DFT results

* Mo₂SiTeSe₃S₂ [P2₁/c, no. 14]: r2SCAN density 4.58 g/cm³, energy above competing phases 42 meV/atom, cohesive energy 4.16 eV/atom
* LiCuO2 [Pnma]: r2SCAN, for its lowest face surface energy 0.38 J/m², ionisation energy of the face 6.53 eV
* Mg₂InPSe₂ [P6₃mc, no. 186]: r2SCAN+rVV10 density 3.76 g/cm³, energy above competing phases 47 meV/atom, cohesive energy 3.59 eV/atom
* Ti₅V₇Ge₈C₈ [P3̄m1, no. 164]: r2SCAN density 6.08 g/cm³, energy above competing phases 72 meV/atom, cohesive energy 5.84 eV/atom, states at Fermi level 0.36 per eV per atom
* TlSbTeO6 [P-31c]: r2SCAN shear modulus 27 GPa, Young's modulus 70 GPa
* LaOCl (lanthanum oxide chloride) [R3̄m, no. 166]: r2SCAN formation energy -3.40 eV/atom; vs expt.: LaOCl (P4/nmm): formation enthalpy -243.9 kcal/mol (298 K)
* Tm15Co20Ni13 [F-43m]: r2SCAN (remark: 4f moments left out) largest atomic moment 1.75 μB, magnetisation 0.41 T, size of the spin polarisation at Fermi level 55 %, lead of parallel spins over the best other order 15 meV per magnetic atom
* K₃Pd₈Hg [P3m1, no. 156], (101̄0) face, same orientation, cut at a different position: r2SCAN surface energy 0.69 J/m2
* Nb₃Au [P4/nmm, no. 129]: PBEsol bulk modulus 191 GPa
* CsMgBi [P4/nmm, no. 129]: r2SCAN shear modulus 11 GPa, Young's modulus 27 GPa
* SrSmInSeS3 [Pnma]: r2SCAN+rVV10 density 4.28 g/cm³, energy above competing phases 65 meV/atom
* SrZr₂NbTe₂ [P4/mmm, no. 123]: r2SCAN+rVV10 volume 24.3 Å³/atom